DFT results

According to r2SCAN+D3(BJ), TiWS4 in Imma has a formation energy of -1.10 eV/atom.
At the DFT (PBE) level, ordered Zn0.5Cd0.5S in Cm shows a formation energy of -0.71 eV/atom.
At the DFT (PBEsol) level, MnNaK5Cl8 in Immm shows a formation energy of -1.79 eV/atom.
According to rev-vdW-DF2, GeSb2Te4 in R3m has a formation energy of -0.11 eV/atom. In the lab, GeSb2Te4 (phase not stated) shows a formation enthalpy of -92 kJ/mol.
At the DFT (PBE) level, CoMoSi in Pnma shows a formation energy of -0.47 eV/atom.
According to MACE-MPA-0 (machine-learned potential), ordered In0.75Al0.25N in Pmmm has a formation energy of -0.02 eV/atom.
At the WC level, Ta3Nb2C5 in C2/m (remark: doubtful: it includes the strain energy of another functional's geometry) shows a formation energy of -0.71 eV/atom.
At the PBE+D3(BJ) level, a nanosheet of SnSSe in P21/m (1 monolayer) shows a formation energy of -0.38 eV/atom.
According to PET-OMat-S (machine-learned potential), AlGa2In2As5 in R3m has a formation energy of -0.30 eV/atom.
According to DFT (PBEsol), α-ZrSi in Pnma has a formation energy of -1.03 eV/atom. In the lab, it shows a formation enthalpy of -35.3 kcal/mol (B27, 298 K).
According to vdW-DF-cx, Li4C2PN3 in Amm2 has a formation energy of -0.46 eV/atom.
At the PET-MAD-S 1.6 (machine-learned potential) level, VScZr5Te2 in Amm2 shows a formation energy of -0.52 eV/atom.
According to DFT (PBE), monoclinic GaAlO3 in C2/m (remark: doubtful: it includes the strain energy of another functional's geometry) has a formation energy of -2.35 eV/atom.
According to r2SCAN+D3(BJ), ScY2AlO6 in P-6m2 has a formation energy of -3.73 eV/atom.
At the DFT (PBE) level, Au2BaO4 in I41/a (remark: doubtful) shows a formation energy of -1.09 eV/atom.
At the DFT (PBEsol) level, Au5CuNi2 in P2/m (remark: doubtful: it includes the strain energy of another functional's geometry) shows a formation energy of 0.09 eV/atom.